DFT results

At the r²SCAN level, wurtzite-type GaN with indium substituted on 8.33% of the cation sites ((0001) film at +1% biaxial strain, one quasi-random Ga44In4N48 cell, single domain) (remark: not checked against measurements) shows an elastic constant C11 of 328 GPa, an elastic constant C12 of 115 GPa, an elastic constant C13 of 91 GPa, an elastic constant C33 of 357 GPa and an elastic constant C44 of 94 GPa.

At the HSE level, wurtzite AlN doped with 50% Sc on the cation sites, with the dopants aligned in continuous columns along the c axis (stress-free, Al24Sc24N48 cell, single domain) shows an elastic constant C11 of 292 GPa, an elastic constant C12 of 160 GPa, an elastic constant C13 of 140 GPa, an elastic constant C33 of 134 GPa and an elastic constant C44 of 113 GPa.

At the HSE level, wurtzite AlN doped with 25% Sc on the cation sites, with the dopants aligned in continuous columns along the c axis (stress-free, Al36Sc12N48 cell, single domain) shows an elastic constant C11 of 333 GPa, an elastic constant C12 of 151 GPa, an elastic constant C13 of 127 GPa, an elastic constant C33 of 258 GPa and an elastic constant C44 of 109 GPa.

At the DFT-LDA level, Al,Y-codoped polar orthorhombic (Pca2_1) Hf₀.₅Zr₀.₅O₂ with Al on 3.12% and Y on 3.12% of the cation sites and compensating vacancies on 1.56% of the O sites (stress-free, one quasi-random Hf15Zr15AlYO63 cell, single domain, axis 1 the long one and 3 along the polarization as counted from fluorite) (remark: not checked against measurements) shows an elastic constant C11 of 374 GPa, an elastic constant C22 of 391 GPa, an elastic constant C33 of 386 GPa, an elastic constant C23 of 134 GPa, an elastic constant C13 of 122 GPa and an elastic constant C12 of 153 GPa.

According to GGA-PBEsol, wurtzite-type AlN with yttrium substituted on 16.7% of the cation sites ((0001) film at 0% biaxial strain, one quasi-random Al40Y8N48 cell, single domain) (remark: not checked against measurements) has an elastic constant C11 of 298 GPa, an elastic constant C12 of 136 GPa, an elastic constant C13 of 117 GPa, an elastic constant C33 of 265 GPa and an elastic constant C44 of 89 GPa.

According to r²SCAN, wurtzite AlN with In on 4.17% of the cation sites and Lu on 4.17% of the cation sites (stress-free, one quasi-random Al44In2Lu2N48 cell, single domain) (remark: not checked against measurements) has an elastic constant C11 of 375 GPa, an elastic constant C12 of 137 GPa, an elastic constant C13 of 110 GPa, an elastic constant C33 of 351 GPa and an elastic constant C44 of 113 GPa.

According to DFT-LDA, wurtzite-type AlN with boron substituted on 8.33% of the cation sites ((0001) film at -2% biaxial strain, one quasi-random Al44B4N48 cell, single domain) (remark: not checked against measurements) has an elastic constant C11 of 455 GPa, an elastic constant C12 of 180 GPa, an elastic constant C13 of 121 GPa, an elastic constant C33 of 443 GPa and an elastic constant C44 of 113 GPa.

At the DFT-LDA level, wurtzite AlN with Mg on 4.17% of the cation sites and Sn on 4.17% of the cation sites (stress-free, one quasi-random Al44Mg2Sn2N48 cell, single domain) (remark: not checked against measurements) shows an elastic constant C11 of 377 GPa, an elastic constant C12 of 139 GPa, an elastic constant C13 of 111 GPa, an elastic constant C33 of 352 GPa and an elastic constant C44 of 109 GPa.

According to r2SCAN+rVV10, polar o-phase HfO₂ (Pca2_1) doped with Sc on 6.25% of cation sites, with 1.56% of the O sites vacant for charge compensation and a further 1.56% vacant uncompensated (stress-free, one quasi-random Hf30Sc2O62 cell, single domain, axis 1 the long one and 3 along the polarization as counted from fluorite) (remark: not checked against measurements) has an elastic constant C11 of 392 GPa, an elastic constant C22 of 397 GPa, an elastic constant C33 of 394 GPa, an elastic constant C23 of 132 GPa, an elastic constant C13 of 119 GPa and an elastic constant C12 of 155 GPa.

At the GGA-PBEsol level, wurtzite-type AlN with scandium substituted on 16.7% of the cation sites ((0001) film at +1% biaxial strain, one quasi-random Al40Sc8N48 cell, single domain) (remark: not checked against measurements) shows an elastic constant C11 of 319 GPa, an elastic constant C12 of 134 GPa, an elastic constant C13 of 122 GPa, an elastic constant C33 of 233 GPa and an elastic constant C44 of 107 GPa.

At the r2SCAN+rVV10 level, Zn/Si co-substituted wurtzite GaN with cation-site fractions of 25% Zn and 25% Si (stress-free, one quasi-random Ga24Zn12Si12N48 cell, single domain) (remark: not checked against measurements) shows an elastic constant C11 of 355 GPa, an elastic constant C12 of 135 GPa, an elastic constant C13 of 104 GPa, an elastic constant C33 of 400 GPa and an elastic constant C44 of 96 GPa.

According to DFT-LDA, polar orthorhombic (Pca21) Hf₀.₂₅Zr₀.₇₅O₂ with Ce on 6.25% of the cation sites (stress-free, one quasi-random Zr23Hf7Ce2O64 cell, single domain, axis 1 the long one and 3 along the polarization as counted from fluorite) (remark: not checked against measurements) has an elastic constant C11 of 395 GPa, an elastic constant C22 of 392 GPa, an elastic constant C33 of 373 GPa, an elastic constant C23 of 137 GPa, an elastic constant C13 of 132 GPa and an elastic constant C12 of 167 GPa.

According to GGA-PBEsol, polar orthorhombic (Pca21) Hf₀.₅Zr₀.₅O₂ with Ga on 12.5% of the cation sites and Nb on 12.5% of the cation sites (stress-free, one quasi-random Hf12Zr12Ga4Nb4O64 cell, single domain, axis 1 the long one and 3 along the polarization as counted from fluorite) (remark: not checked against measurements) has an elastic constant C11 of 252 GPa, an elastic constant C22 of 342 GPa, an elastic constant C33 of 359 GPa, an elastic constant C23 of 119 GPa, an elastic constant C13 of 72 GPa and an elastic constant C12 of 90 GPa.

According to DFT-LDA, Mg/Zr co-substituted wurtzite AlN with cation-site fractions of 4.17% Mg and 4.17% Zr (stress-free, one quasi-random Al44Mg2Zr2N48 cell, single domain) (remark: not checked against measurements) has an elastic constant C11 of 368 GPa, an elastic constant C12 of 145 GPa, an elastic constant C13 of 119 GPa, an elastic constant C33 of 326 GPa and an elastic constant C44 of 109 GPa.

At the r2SCAN+rVV10 level, polar orthorhombic (Pca21) Hf₀.₅Zr₀.₅O₂ with Lu on 12.5% of the cation sites and Nb on 12.5% of the cation sites (stress-free, one quasi-random Hf12Zr12Lu4Nb4O64 cell, single domain, axis 1 the long one and 3 along the polarization as counted from fluorite) (remark: not checked against measurements) shows an elastic constant C11 of 356 GPa, an elastic constant C22 of 381 GPa, an elastic constant C33 of 369 GPa, an elastic constant C23 of 123 GPa, an elastic constant C13 of 102 GPa and an elastic constant C12 of 135 GPa.

At the DFT-LDA level, polar orthorhombic (Pca21) Hf₀.₅Zr₀.₅O₂ with Ge on 6.25% of the cation sites and Ti on 6.25% of the cation sites (stress-free, one quasi-random Hf14Zr14Ge2Ti2O64 cell, single domain, axis 1 the long one and 3 along the polarization as counted from fluorite) (remark: not checked against measurements) shows an elastic constant C11 of 331 GPa, an elastic constant C22 of 384 GPa, an elastic constant C33 of 383 GPa, an elastic constant C23 of 130 GPa, an elastic constant C13 of 101 GPa and an elastic constant C12 of 128 GPa.

At the HSE level, polar orthorhombic (Pca21) ZrO₂ with In on 12.5% of the cation sites and Ta on 12.5% of the cation sites (stress-free, one quasi-random Zr24In4Ta4O64 cell, single domain, axis 1 the long one and 3 along the polarization as counted from fluorite) (remark: not checked against measurements) shows an elastic constant C11 of 256 GPa, an elastic constant C22 of 378 GPa, an elastic constant C33 of 369 GPa, an elastic constant C23 of 121 GPa, an elastic constant C13 of 63 GPa and an elastic constant C12 of 100 GPa.

According to GGA-PBEsol, polar orthorhombic (Pca21) Hf0.5Zr0.5O2 with Ce on 6.25% of the cation sites ((111) film at -1% biaxial strain, one quasi-random Hf15Zr15Ce2O64 cell, single domain, axis 1 the long one and 3 along the polarization as counted from fluorite) (remark: not checked against measurements) has an elastic constant C11 of 388 GPa, an elastic constant C22 of 389 GPa, an elastic constant C33 of 375 GPa, an elastic constant C23 of 136 GPa, an elastic constant C13 of 128 GPa and an elastic constant C12 of 162 GPa.

According to r2SCAN+rVV10, wurtzite AlN carrying Mg on the cation sublattice at 2.08% site occupancy and O on the anion sublattice at 2.08% site occupancy (stress-free, one quasi-random Al47MgN47O cell, single domain) (remark: not checked against measurements) has an elastic constant C11 of 401 GPa, an elastic constant C12 of 140 GPa, an elastic constant C13 of 108 GPa, an elastic constant C33 of 375 GPa and an elastic constant C44 of 120 GPa.

At the r²SCAN level, Pca2₁ HfO₂ with 6.25% Sc on cation sites, compensated by vacancies on 1.56% of O sites ((111) film at 0% biaxial strain, one quasi-random Hf30Sc2O63 cell, single domain, axis 1 the long one and 3 along the polarization as counted from fluorite) (remark: not checked against measurements) shows an elastic constant C11 of 377 GPa, an elastic constant C22 of 403 GPa, an elastic constant C33 of 407 GPa, an elastic constant C23 of 132 GPa, an elastic constant C13 of 110 GPa and an elastic constant C12 of 146 GPa.

According to DFT-LDA, Pca2₁ Hf₀.₅Zr₀.₅O₂ with 12.5% Sc on cation sites, compensated by vacancies on 3.12% of O sites ((111) film at 0% biaxial strain, one quasi-random Hf14Zr14Sc4O62 cell, single domain, axis 1 the long one and 3 along the polarization as counted from fluorite) (remark: not checked against measurements; the polar phase is strongly distorted) has an elastic constant C11 of 353 GPa, an elastic constant C22 of 417 GPa, an elastic constant C33 of 420 GPa, an elastic constant C23 of 143 GPa, an elastic constant C13 of 115 GPa and an elastic constant C12 of 147 GPa.

At the GGA-PBEsol level, vacancy-compensated HfO₂:Y (space group Pca21, 12.5 at.% Y on a cation basis, 3.12% of O sites empty, dopants filling neighboring cation planes ⊥ c in turn) (stress-free, Hf28Y4O62 cell, single domain, axis 1 the long one and 3 along the polarization as counted from fluorite) (remark: not checked against measurements; a more distorted form of the stress-free polar phase is lower) shows an elastic constant C11 of 359 GPa, an elastic constant C22 of 376 GPa, an elastic constant C33 of 373 GPa, an elastic constant C23 of 130 GPa, an elastic constant C13 of 114 GPa and an elastic constant C12 of 146 GPa.

According to GGA-PBEsol, Pca2₁ ZrO₂ with 6.25% Ba on cation sites, compensated by vacancies on 3.12% of O sites (stress-free, one quasi-random Zr30Ba2O62 cell, single domain, axis 1 the long one and 3 along the polarization as counted from fluorite) (remark: not checked against measurements) has an elastic constant C11 of 322 GPa, an elastic constant C22 of 301 GPa, an elastic constant C33 of 313 GPa, an elastic constant C23 of 100 GPa, an elastic constant C13 of 98 GPa and an elastic constant C12 of 120 GPa.

At the HSE level, Pca2₁ ZrO₂ with 6.25% Nd on cation sites, compensated by vacancies on 1.56% of O sites (stress-free, one quasi-random Zr30Nd2O63 cell, single domain, axis 1 the long one and 3 along the polarization as counted from fluorite) (remark: not checked against measurements) shows an elastic constant C11 of 321 GPa, an elastic constant C22 of 375 GPa, an elastic constant C33 of 374 GPa, an elastic constant C23 of 124 GPa, an elastic constant C13 of 97 GPa and an elastic constant C12 of 125 GPa.